First-principles data

Compound  Space group  Functional  Result
RbKGa3  I4/mmm  r2SCAN with spin–orbit coupling  valence spin splitting 0.00 meV; valence spin splitting coefficient α 0.00 eV Å; conduction spin splitting 0.00 meV; conduction spin splitting coefficient α 0.00 eV Å
orthorhombic Sr3TiTaO7  Imm2, #44  r2SCAN+U  plasma frequency 2.34 eV; rms Fermi velocity 5.13 ×10⁵ m/s; resistivity times mean free path 51.0 ×10⁻¹⁶ Ω m²; lowest plasma frequency 0.30 eV; highest plasma frequency 3.12 eV; resistivity times mean free path along best axis 26.5 ×10⁻¹⁶ Ω m²
orthorhombic TiMn6Al5  Immm, #71  r2SCAN  net moment 1.52 μB/atom
monoclinic C10H8O6Pb  C2/c, #15  r2SCAN+rVV10  mean Bader charge (Pb) 1.49 e; mean Bader charge (H) 0.22 e; mean Bader charge (C) 0.42 e; mean Bader charge (O) -1.24 e
La2AmO5  C2/c  r2SCAN shifted to the HSE06 gap  refractive index at long wavelengths 2.05; electronic permittivity 4.18; refractive index at 589 nm 2.10; birefringence at long wavelengths 0.071; birefringence at 589 nm 0.076; onset of direct absorption at 1 per μm 2.93 eV
tetragonal Cr2NiIr  P4/mmm, #123  r2SCAN  volume 12.6 Å³/atom
Cr2N  P21/c  r2SCAN  nearest neighbours (Cr–N) 1.97 Å
Pd4PtAu3  I4/mmm  r2SCAN  plasma frequency 5.53 eV; rms Fermi velocity 5.13 ×10⁵ m/s; resistivity times mean free path 10.8 ×10⁻¹⁶ Ω m²; lowest plasma frequency 5.27 eV; highest plasma frequency 5.66 eV; resistivity times mean free path along best axis 10.1 ×10⁻¹⁶ Ω m²